| compound | symmetry | case | theory | remark | result |
|---|---|---|---|---|---|
| diamond cubic silicon | - | Cu_i, q = +1, defect density 1×10²⁰ cm⁻³, without phonon-carrier scattering | r2SCAN + T-matrix and Boltzmann transport | this method missed its lab check on dopants that give free carriers; rough, as an atom is too loosely held to be harmonic | κ_lat at room temperature with defect-induced IFC changes alone (defect mass set to zero) 121 W/(m K) |
| wurtzite GaN | P63mc | Fe on Ga's site, charge +1, 4 unpaired electrons, no free-carrier scattering, averaged over directions | r2SCAN + T-matrix and Boltzmann transport | this method missed its lab check on dopants that give free carriers; the defect's scattering is probably a little low; leaves out scattering by the defect's spin or reorientation; sensitive to a small gap between the defect's levels | κ_lat(300 K) at a defect concentration of 1×10¹⁷ cm⁻³ 240 W/(m K); κ_lat(300 K) at a defect concentration of 1×10¹⁸ cm⁻³ 238 W/(m K); κL at room temperature with 1 × 10¹⁹ defects/cm³ 219 W/(m K); lattice thermal conductivity at room temperature for a defect concentration of 1 × 10²⁰ cm⁻³ 135 W/(m K); κ_lat(300 K) at a defect concentration of 1×10²¹ cm⁻³ 45.2 W/(m K) |